formula; case; theory; remark; result
interstitial H near the interface of SiO2 on Si(001); 7.1 Å into the Si from interface 1, bonded to 2 Si at charge +1, bonded to 1 Si at charge -1; HSE06; "one site in one model; its depth differs with its charge; this method missed its lab check"; "(+1/-1) charge transition level above the Si VBM 0.80 eV; trap depth below the Si conduction band, +1/-1 transition 0.33 eV; (+1/-1) charge transition level above the VBM of amorphous SiO2 4.41 eV; trap level (+1/-1) below E_C of a-SiO2 3.06 eV"
Si_2O≡Si• center near the interface in model 2 of HfO2/SiO2 on Si(001); at a depth of 0.6 Å in Si, measured from interface 1 between its upper (001) face and SiO2; HSE06; "one site in one model; this method failed its lab check"; "(0/-1) charge transition level above the Si VBM 1.09 eV; trap depth below the Si conduction band, 0/-1 transition 0.03 eV; (0/-1) charge transition level above the VBM of amorphous SiO2 5.06 eV; trap level (0/-1) below E_C of a-SiO2 2.41 eV; (0/-1) charge transition level above the VBM of amorphous HfO2 4.42 eV; trap level (0/-1) below E_C of a-HfO2 1.13 eV"
an N vacancy near the interface of Si4O5N2 on Si(001); 1.0 Å into the amorphous Si4O5N2 from interface 2, at a site bonded to 3 Si; r2SCAN; "one site in one model; one charge is only metastable; the defect moves or rebonds away from this site; the same calculation in HSE06 missed its lab check"; (0/-1) charge transition level above the Si VBM 0.99 eV
near-interface Si dangling bond with three Si back-bonds at HfO2/Si(001); at a depth of 0.6 Å in Si, measured from interface 1 between its upper (001) face and HfO2; TASK; "one site in one model; the same calculation in HSE06 failed its lab check"; (0/-1) charge transition level above the Si VBM 0.73 eV
trivalent silicon defect bonded to three Si atoms near the interface of Hf0.5Zr0.5O2/SiO2 on Si(001); at a depth of 0.6 Å in Si, measured from interface 1 between its upper (001) face and SiO2; r2SCAN; "one site in one model; one charge is only metastable; the same calculation in HSE06 failed its lab check"; (+1/0) charge transition level above the Si VBM -0.15 eV
H_i near the interfaces of the ZrO2/SiO2/Si(001) stack; 6.5 Å into the Si from interface 1, the upper (001) face of Si against SiO2, bonded to 2 Si at charge +1, bonded to 1 Si at charge -1; TASK; "one site in one model; its depth differs with its charge; the same calculation in HSE06 missed its lab check"; (+1/-1) charge transition level above the Si VBM 0.66 eV
missing N atom near the interface of a Si3N4 film on Si(001); interface 2, depth 3.3 Å into a-Si3N4, 3 silicon neighbors; TASK; "one site in one model; one charge is only metastable; the same calculation in HSE06 missed its lab check"; (0/-1) charge transition level above the Si VBM -0.31 eV
interstitial H near the interface of pseudomorphic Si0.5Ge0.5 on Si(001); depth 6.8 Å in Si (interface 1), bonded to 2 Si in charge state +1 and to 1 Si in charge state -1; HSE06; "one site in one model; a metastable level; this method missed its lab check"; "(0/-1) charge transition level above the Si VBM 0.63 eV; trap depth below the Si conduction band, 0/-1 transition 0.50 eV"
dangling bond on a silicon atom with two nitrogen and one oxygen nearest neighbors, in the vicinity of the Si2N2O/Si(001) interface; d_int = 3.4 Å (in a-Si2N2O, from interface #2); HSE06; "one site in one model; one charge is only metastable; this method missed its lab check"; "(+1/0) charge transition level above the Si VBM 1.79 eV; (+1/-1) charge transition level above the Si VBM 1.62 eV; (0/-1) charge transition level above the Si VBM 1.46 eV"